Simulation summary

1. SiO₂ film on (112̄0)-oriented 4H-SiC, O atom (bonded to 3 Si at 1.75 to 1.85 Å; 4.2 Å from the defect's centre; 0.6 Å into the amorphous SiO2 from the interface) at an O vacancy (charge +2; 1.7 Å into the amorphous SiO2 from the interface) in a stack: HSE06 (remark: one small model of the interface; a bond of the stack has broken) ground-state intrinsic atomic orbital charge q_IAO of O -0.82 e